formula	system	method	remark	result
O3* → O2* + O* on Ir(111) already carrying 7.8 × 10¹⁴ CO/cm²	1.03 nm² surface supercell	RPBE//rev-vdW-DF2	the layer rearranges into a higher form than its reference, and a lower one may exist; no saddle, as the path falls straight to the products	peak energy of the proposed pathway relative to the adsorbed products at infinite separation 1.92 eV; barrier along the proposed path, relative to the gas-phase reactant -0.94 eV
hydrogen loss from adsorbed SiH3Cl (SiH3Cl* → SiH2Cl* + H*) on the Si-terminated C54-TiSi2(111) slab carrying 3.7 preadsorbed N(CH3)2/nm²	1.36 nm² surface supercell	RPBE//rev-vdW-DF2	the layer rearranges into a higher form than its reference, and a lower one may exist; no saddle, as the path falls straight to the products	peak energy of the proposed pathway relative to the adsorbed products at infinite separation 0.65 eV